Crystal; Case; Theory; Ionization potential [eV]
monoclinic CoGeO3(010) slab; terminated by 2 O over Co, from the bulk band edges; r²SCAN+U; 6.3